AgFeLa₃ in C2/m, no. 12 was studied in r2SCAN, where its C11 equals 55.2 GPa, its C12 equals 22.8 GPa, its C13 equals 22.4 GPa, its C22 equals 47.2 GPa, its C23 equals 27.4 GPa and its C33 equals 56.5 GPa.
Fr3Lu(PO4)2 in P-3m1 was studied in r2SCAN, where its ΔH_f equals -2.72 eV atom⁻¹.
Within r2SCAN, Sr2Mg3Ir2 in C2/m is found to have an average net Bader charge per Sr atom of 1.25 e, an average net Bader charge per Mg atom of 1.27 e and an average net Bader charge per Ir atom of -3.15 e.
Cl₈CrNa₆ in I4/mmm, no. 139 was studied in r2SCAN+SOC, where its MCA constant equals 0.16 MJ/m³, its magnetocrystalline anisotropy energy equals 0.36 meV per magnetic atom and its spin magnetization equals 0.13 T.
Within r2SCAN+rVV10, BaAgP in P213 is found to have a V_zz(Ba) of 3.59 ×10²¹ V/m², a Ba quadrupolar asymmetry parameter η_Q of 0.00, a magnitude of the Ba quadrupole coupling constant of 20.5 MHz, a highest NQR transition frequency for Ba of 10.2 MHz, a V_zz(Ag) of 23.1 ×10²¹ V/m² and an Ag quadrupolar asymmetry parameter η_Q of 0.00.
Within r2SCAN, Ag₄Ba₃La in Pm, no. 6 is found to have a Ba 5d contribution to N(E_F) in states per eV per Ba atom of 0.97, a La 5d contribution to N(E_F) in states per eV per La atom of 2.07, a La 4f contribution to N(E_F) in states per eV per La atom of 0.10 and an Ag 4d contribution to N(E_F) in states per eV per Ag atom of 0.033.
MgNiRh in Imma was studied in r2SCAN, where its spectral extent of optical hyperbolicity equals 0.00 eV and its average interband ε₂ between 800 and 2500 nm equals 59.
Within r2SCAN, AgCe₂O₂S₂ in P3̄m1, no. 164 is found to have a volume-normalized absorption cross section of a small nanosphere in water (400–700 nm) of 8.8 μm²/μm³ and a volume-normalized absorption cross section of a small nanosphere in water (700–1350 nm) of 0.46 μm²/μm³.